HfZrTiSe6 (space group Cm, no. 8); r2SCAN+D3(BJ); volume per atom 24.2 Å^3/atom